Simulation summary

Q: What does AM05 give for Ta5Ga2Si (space group Fmmm)?
A: The density of states within about 0.4 eV of the Fermi level is 0.420 states/eV per atom.

Q: What does HSE03 give for the (100) surface of MgCd2SSe2 (space group Cmc21) (18.9 Å film)?
A: The computed smallest direct gap is 2.519 eV.

Q: What does rev-vdW-DF2 give for a (110)-oriented film of Ca5Zn4Ge (film thickness ~10 Å, plane indexed on the ordered lattice, Mg replacing the outermost Ca atoms)?
A: The computed band gap is 0.00 eV.

Q: What does MACE-MPA-0 (machine-learned potential) give for Ba2Sr7 (space group P-3m1)?
A: The elastic constant C44 is 4.19 GPa, the Poisson's ratio (Hill average) is 0.332, the longitudinal speed of sound in a polycrystal is 2.401 km/s, the transverse speed of sound in a polycrystal is 1.205 km/s and the elastic Debye temperature is 105.1 K.

Task: estimate the DFT (PBEsol) result for Pd2Ni3GeSi3 (space group Amm2).
Answer: lowest optical phonon at the zone centre (negative if imaginary) 87.77 cm⁻¹

Q: What does DFT (PBEsol) give for a neutral vanadium vacancy (Vac_{V}) (next to 8 Pd and 4 V) in V5Pd7 (space group C2/m) (calculated in a cell of 36 atoms)?
A: The mean outward shift of the defect site's first shell of neighbours is -0.013 Å and the largest shift of a host atom is 0.089 Å.

Q: What does HISS give for BaIrO3 (space group P63mc) (remark: doubtful)?
A: The computed smallest direct gap is 0.837 eV.
Experiment gives BaIrO3 (9R, C2/m) an optical gap of 0.15 eV (single crystal, approximate, gap opening below the 180 K magnetic transition).

Task: estimate the DFT (PBEsol) result for a neutral La vacancy (V_{La}) (3-fold site) in La5Si2Te (space group Fmmm) (vs. pure elements, 32 atoms/cell).
Answer: defect formation energy 1.57 eV

Task: estimate the DFT (r2SCAN) result for a neutral Cr vacancy (V_{Cr}) in Ti3CrN4 (space group Pmmm) (calculated in a cell of 32 atoms) (remark: doubtful).
Answer: net spin moment of the cell 5.402 μB

Q: What does SevenNet-0 (machine-learned potential) give for V2Ir3Al (space group P4/mmm) (remark: without LO-TO splitting)?
A: The top optical phonon is 380 cm-1.

Task: estimate the DFT (r2SCAN) result for ordered PbSe0.25S0.75 (space group Cmmm).
Answer: density 7.615 g/cm³, mean distance to the nearest neighbour 2.995 Å, lattice constant a 8.522 Å, lattice constant b 12.05 Å, lattice constant c 4.262 Å and mean distance from S to its 6 nearest neighbours 3.001 Å

Task: estimate the hybrid DFT (HSE06) result for LaSc2Al2 (space group P4/mbm) (remark: doubtful: it includes the strain energy of another functional's geometry).
Answer: energy of formation -0.37 eV/atom